Calculated properties

Formula & Symmetry & Case & Method & Remark & Result \\
\hline
HfCl$_{4}$ on an otherwise clean Ni(111) surface & - & molecular adsorbate, areal density 1.20 nm⁻² & r²SCAN+rVV10 & - & adsorbate charge state from Bader charge analysis (net charge, electron gain negative) -0.41 e; work function change upon adsorption -0.12 eV; unsigned net spin moment of the adsorbate by Hirshfeld population analysis 0.04 μB \\
Mo(CH2CHCH2)(CO)2* → Mo(CO)2* + CH2CHCH2* on Mo(110) & - & - & rev-vdW-DF2 & this method puts whole depositions too far uphill & reaction energy E$_{rxn}$, non-interacting separate adsorbates -0.18 eV \\
a-Al$_{2}$O$_{3}$ with 7.2 F/nm² & - & reaction SiMe3(NMe2) → SiMe3* + NMe2* (SiMe3(NMe2) = (dimethylamino)trimethylsilane), A = 1.11 nm², P = 10 Pa & transition-state theory on optB88-vdW//r²SCAN+rVV10 & r2SCAN+rVV10 missed its lab check on sticking probabilities; one patch of a glass that a learned potential made; the slab has a lower form; with estimated vibrations & log10 of the first-order rate constant for reaction of the adsorbed species, in s⁻¹, at 250 °C -7.3 \\
wurtzite zinc monoxide & - & V$_{\mathrm{O}}$-V$_{\mathrm{O}}$, overall spin moment 1 μB when the defect charge is +1, 0 μB when it is 0 & r2SCAN & one charge is never the lowest (negative U); the pair isn't bound at some charges; such barriers missed their lab check, and real ones can be far lower & classical electron capture barrier at charge +1 from the configuration coordinate diagram 0.02 eV; Marcus barrier for electron capture in charge state +1 0.01 eV; classical hole capture barrier at charge 0 from the configuration coordinate diagram 0.02 eV; Marcus hole-capture barrier, q = 0 0.02 eV \\
WSi2 & I4/mmm & C11b structure, in tension along [100], other stresses relaxed & r2SCAN & not checked against measurements; in r2SCAN an instability sets in before the peak & critical engineering strain ε$_{c}$ at peak tensile stress 15.7 % \\
hydroxylated m-HfO$_{2}$($\bar{1}$11) with terminal and bridging OH coverages of 2.3 and 2.3 nm⁻² & - & surface Hf atom (bonded to 6 O, and to Cl of the adsorbate; 1.7 Å below the adsorbate-free surface's top heavy atom; one of 2 alike) beside the adsorbed product of the step O-H* + HfCl4 → O-HfCl3* + HCl, coverage = 0.76/nm2 & PBEsol ΔSCF on r²SCAN+rVV10 geometries & its lab check passed, but had no case like this; its calibration, in a metal, may not carry over; the product may have lower forms; less sure for a transition metal in a compound & Hf 4f7/2 BE (vs. E$_{vac}$ of the adsorbate-free surface, one-point calibration to experiment) 21.09 eV \\
CaAl$_{4}$ & I4/mmm, no. 139 & Cl$_{\mathrm{Ca}}$ & r2SCAN & not checked against measurements & relative formation energy of Cl (most stable site = 0) under extreme Al-rich conditions, at which a native defect forms at no energy cost 0.00 eV; relative formation energy of Cl (most stable site = 0) under extreme Ca-rich conditions, at which a native defect forms at no energy cost 2.93 eV; defect formation energy relative to the lowest-energy Cl site, with chemical potentials halfway between their extremes 1.13 eV \\
Hf$_{0.75}$Zr$_{0.25}$O$_{2}$, polar orthorhombic Pca21 structure, O sublattice 1.56% vacant with no charge compensation & - & no applied stress, one SQS realization with cell contents Hf$_{24}$Zr$_{8}$O$_{63}$ & r²SCAN+rVV10 & - & calculated density 9.401 g/cm³; effective polar vibrational mode frequency 313 cm-1 \\
elemental ruthenium & P6$_{3}$/mmc, no. 194 & C interstitial at the (10$\bar{1}$2) coherent twin boundary & PBEsol on r²SCAN geometries & not checked against measurements & segregation energy for the most stable site in the planar fault, with negative values meaning binding -0.865 eV \\
two-atom system of uncharged I and Ba in free space & - & different orbitals for different spins, lowest state found & scalar-relativistic r²SCAN & - & net unpaired electron count at an internuclear distance of 1.5 Å 3; net unpaired electron count at an internuclear distance of 1.6 Å 3; net unpaired electron count at an internuclear distance of 1.8 Å 1; net unpaired electron count at an internuclear distance of 2 Å 1; net unpaired electron count at an internuclear distance of 2.2 Å 1; net unpaired electron count at an internuclear distance of 2.4 Å 1 \\
first-order saddle point on the gas-phase ligand-exchange pathway from TiCl$_{4}$ + SiH$_{2}$Cl$_{2}$ to TiHCl$_{3}$ + SiHCl$_{3}$ & - & on the singlet potential energy surface & ωB97X-D3(BJ) & - & imaginary frequency magnitude 48 cm-1; length of the additional Ti-Si bond between the two reactants 3.05 Å; order of the additional titanium-silicon bond between the two reacting species from Mayer analysis 0.22; Σq_Hirshfeld (atoms of reactant 1) 0.07 e \\
reduced-density amorphous InGaZnO$_{4}$ (ρ = 4.75 g cm⁻³) & - & O atom (bonded to 4 In; 3.47 Å from the defect) at interstitial H (charge -1; as a hydroxyl; nearest metals Ga at 2.5 Å, Zn at 2.7 Å, In at 2.8 Å, In at 3.1 Å and In at 3.1 Å) & r2SCAN & such values missed their lab check; a learned potential made the glass; metals trap two of the electrons, and in HSE06 such forms are almost never as stable as charge +1; includes a lasting rearrangement of the glass; the sign means little, as η is near 1 & ¹⁷O quadrupole coupling constant (C_Q) 2.06 MHz; quadrupole asymmetry parameter η 0.95 \\
gas-phase reaction SnH3Et → SnH4 + C2H4 & - & - & transition-state theory on CCSD(T)//PBE0-D3(BJ) & not checked against measurements & log10 k$_{uni}$ (s⁻¹) in the high-pressure limit at 200 °C -26.4; log10 k$_{uni}$ (s⁻¹) in the high-pressure limit at 300 °C -19.5; log10 k$_{uni}$ (s⁻¹) in the high-pressure limit at 400 °C -14.6 \\
densified amorphous SiO2 & - & one triplet O2 molecule & r²SCAN+rVV10 & not checked against measurements; the glass is a bond-switching model; the search can miss sites where the gas takes an electron or reacts & binding energy at the deepest site in the host (free gas as zero, negative if bound, median across 5 cells) -0.14 eV; incorporation energy with zero-point correction at the most stable site (from the free gas, negative if exothermic, median over 5 cells) -0.10 eV \\
NH$_{2}$ adsorbed on the Pt(111) surface & - & - & RPBE//rev-vdW-DF2 & the same calculation in rev-vdW-DF2 missed its lab check & formation energy ΔE$_{f}$ with respect to gaseous NH$_{3}$ and H$_{2}$ 0.44 eV \\
fluorinated anatase TiO2(001), with 4.7 terminal F per nm² & - & etch step HBr(g) → Br (on 1 Ti) + H (on 1 O) (HBr splitting its H-Br bond, starting over Ti and O), 1.28 nm² surface cell & RPBE//r²SCAN+rVV10 & not checked against measurements & initial-state adsorption energy E$_{ads}$ (negative values indicate binding) 0.09 eV; product energy with respect to the separated reactants 0.04 eV \\